Simulation summary

| formula | system | method | remark | result |
|---|---|---|---|---|
| Cl on O's site in amorphous In-Ga-Zn oxide (In:Ga:Zn = 1:1:4) | Fermi level at the conduction band minimum, against ½Cl2 and ½O2 | r²SCAN | a learned potential made the glass; not checked against measurements; some of its traps are shallow in r2SCAN, and may ionise in a larger cell | std. dev. of formation energy over sites, q = -1 0.62 eV |
| MoOCl4* → MoOCl3* + Cl* on Mo(110) already carrying 5.3 × 10¹⁴ O adatoms/cm² | simulation cell of 1.12 nm² in the surface plane | r2SCAN+rVV10//rev-vdW-DF2 | this method puts whole depositions too far uphill; the layer rearranges into a higher form than its reference, and a lower one may exist; an adsorbed state may be short-lived; it may split as it lands | reaction energy with each species adsorbed separately -0.93 eV |
| F⁻ formation from gaseous CF2ClI by electron-induced ion-pair dissociation, leaving CFClI⁺ | - | CCSD(T)//ωB97X-D3(BJ) | not checked against measurements | thermodynamic threshold energy at 0 K 9.33 eV |
| clean amorphous Al2O3 surface | ligand transfer O* + SiF4 → O-SiF3* + F*, which hands F to a top Al atom (originally bonded to 3 O), lateral cell area of 1.11 nm² | r2SCAN+rVV10 | one patch of a glass that a learned potential made | zero-point energy correction to the pre-reaction adsorption energy 0.04 eV; reaction ZPE change, ΔZPE_rxn (product minus separated reactants) 0.03 eV |